CrCoPd2 in P4/mmm by DFT-PBEsol (remark: doubtful) → density of states within about 0.2 eV of the Fermi level 1.201 states/eV per atom, mean Fermi velocity 2.412 10⁵ m/s, spin polarisation near the Fermi level 92.40 %, largest spin moment on one atom 2.727 μB
orthorhombic V2Ru5Ir in No. 38 by BEEF-vdW → density of states within about 0.2 eV of the Fermi level 1.395 states/eV per atom
Zr2PdSb3 in P-4m2, +1.5% biaxial strain in the (001) plane by SCAN → density of states within about 0.2 eV of the Fermi level 0.515 states/eV per atom, energy relative to the unstrained cell 5.178 meV/atom, mean in-plane stress, positive in tension 2.517 GPa
zirconium carbosulfide MAX phase by revTPSS → density of states within about 0.2 eV of the Fermi level 0.214 states/eV per atom
tetragonal MgTiGa2 in No. 123 by hybrid DFT (HSE06) → density of states within about 0.2 eV of the Fermi level 0.269 states/eV per atom, mean Fermi velocity 7.034 10⁵ m/s
Ti3MoSi2 in Fmm2 by DFT (r2SCAN) → density of states within about 0.2 eV of the Fermi level 0.727 states/eV per atom
rhombohedral Mo3Co3Al2 in No. 155, P = 12 GPa by rev-vdW-DF2 → density of states within about 0.2 eV of the Fermi level 0.844 states/eV per atom
tetragonal Na3Au2Br in No. 123 by DFT (r2SCAN) → density of states within about 0.2 eV of the Fermi level 0.091 states/eV per atom
rhombohedral Mg2InN in No. 166 by r²SCAN+SOC → density of states within about 0.2 eV of the Fermi level 0.242 states/eV per atom, mean Fermi velocity 5.637 10⁵ m/s
Hf2Zr3Ga in P4/mmm by rSCAN → density of states within about 0.2 eV of the Fermi level 1.172 states/eV per atom
monoclinic CsBiN in No. 12, (010)-plane biaxial strain: +2% by DFT (r2SCAN) → density of states within about 0.2 eV of the Fermi level 0.591 states/eV per atom, energy relative to the unstrained cell 1.677 meV/atom, mean in-plane stress, positive in tension 0.329 GPa
trigonal Ta2Ru in No. 164 by hybrid DFT (HSE06) → density of states within about 0.2 eV of the Fermi level 0.265 states/eV per atom
Ni3CuSn2 in P6/mmm by N12 → density of states within about 0.2 eV of the Fermi level 0.507 states/eV per atom
Ti2InGa in P4/mmm by WC → density of states within about 0.2 eV of the Fermi level 0.747 states/eV per atom, mean Fermi velocity 3.301 10⁵ m/s
SrNiCuAl in R3m by SCAN → density of states within about 0.2 eV of the Fermi level 0.526 states/eV per atom, mean Fermi velocity 5.833 10⁵ m/s
Sn3Te4 in R-3m by r²SCAN+SOC → density of states within about 0.2 eV of the Fermi level 0.499 states/eV per atom
tetragonal ZnFeSb in No. 129, at the lattice parameters of CuFeSb by hybrid DFT (HSE06) → density of states within about 0.2 eV of the Fermi level 0.126 states/eV per atom, spin polarisation near the Fermi level 71.92 %, largest spin moment on one atom 3.071 μB
monoclinic TaSnSi2CGe3 in No. 8 by hybrid DFT (HSE06) → density of states within about 0.2 eV of the Fermi level 0.252 states/eV per atom
orthorhombic ScZr2PdCu2Al3 in No. 38 by DFT-PBEsol → density of states within about 0.2 eV of the Fermi level 0.700 states/eV per atom, shear modulus (Hill average) 60.72 GPa, Young's modulus (Hill average) 157.3 GPa, Poisson's ratio (Hill average) 0.295, longitudinal speed of sound in a polycrystal 5.891 km/s, transverse speed of sound in a polycrystal 3.175 km/s
Sn9Si in R3m, +3% biaxial strain in the (0001) plane by hybrid DFT (HSE06) → density of states within about 0.2 eV of the Fermi level 0.050 states/eV per atom, energy relative to the unstrained cell 18.51 meV/atom, mean in-plane stress, positive in tension 2.792 GPa
tetragonal Hf2PdCu2 in No. 139 by hybrid DFT (HSE06) → density of states within about 0.2 eV of the Fermi level 0.699 states/eV per atom
rhombohedral Ti2WC2 in No. 160 by hybrid DFT (HSE06) → density of states within about 0.2 eV of the Fermi level 0.181 states/eV per atom
cubic TaNiSi in No. 216 by WC → density of states within about 0.2 eV of the Fermi level 0.750 states/eV per atom, mean Fermi velocity 3.770 10⁵ m/s
orthorhombic PtAsTe in No. 31 by r²SCAN+SOC → density of states within about 0.2 eV of the Fermi level 0.517 states/eV per atom
orthorhombic Hg2MgSe2Te in No. 71 by DFT-PBEsol → density of states within about 0.2 eV of the Fermi level 0.391 states/eV per atom, shear modulus (Hill average) 19.53 GPa, Young's modulus (Hill average) 53.08 GPa, Poisson's ratio (Hill average) 0.359, longitudinal speed of sound in a polycrystal 3.268 km/s, transverse speed of sound in a polycrystal 1.534 km/s
tetragonal MgMoAu2 in No. 123 by hybrid DFT (HSE06) (remark: doubtful) → density of states within about 0.2 eV of the Fermi level 0.333 states/eV per atom
Ni3In in Pm-3m by WC → density of states within about 0.2 eV of the Fermi level 1.028 states/eV per atom, mean Fermi velocity 2.313 10⁵ m/s, spin polarisation near the Fermi level -47.40 %, largest spin moment on one atom 0.254 μB
tetragonal Fe6ZnGe in No. 123, (001)-plane biaxial strain: +0.8% by DFT-PBEsol → density of states within about 0.2 eV of the Fermi level 0.542 states/eV per atom, spin polarisation near the Fermi level -1.80 %, largest spin moment on one atom 2.438 μB, energy relative to the unstrained cell 0.409 meV/atom, mean in-plane stress, positive in tension 0.897 GPa
tetragonal Au2InZn3 in No. 115, at the lattice parameters of Au2InAl3 by hybrid DFT (HSE06) → density of states within about 0.2 eV of the Fermi level 0.284 states/eV per atom
trigonal TiPt2S2Se4 in No. 156, (0001)-plane biaxial strain: -1% by r²SCAN-L → density of states within about 0.2 eV of the Fermi level 0.198 states/eV per atom
rhombohedral SrIrCuZn in No. 160 by DFT-PBEsol → density of states within about 0.2 eV of the Fermi level 0.435 states/eV per atom, mean Fermi velocity 4.773 10⁵ m/s, shear modulus (Hill average) 30.17 GPa, Young's modulus (Hill average) 79.36 GPa, elastic constant C11 173.6 GPa, elastic constant C12 80.01 GPa
ScVB4 in Immm by r²SCAN+SOC → density of states within about 0.2 eV of the Fermi level 0.178 states/eV per atom